DFT results

(010)-oriented Sc2Pt3Si5 surface in Cmc21, no. 36 by r2SCAN meta-GGA (remark: on (010), S next to Sc, H to Sc and Si) → barrier to splitting adsorbed H2S in r2SCAN 0.25 eV, energy of H2S's fragments side by side in r2SCAN -0.63 eV, transition-state energy for splitting H2S in r2SCAN -0.249 eV
(111)-oriented LiPd7 surface in Fm-3m, no. 225 by r2SCAN meta-GGA (remark: on the LiPd3 side of (111), next to Pd) → barrier to splitting adsorbed H2S in r2SCAN 0.02 eV, energy of H2S's fragments side by side in r2SCAN -1.91 eV, transition-state energy for splitting H2S in r2SCAN -0.795 eV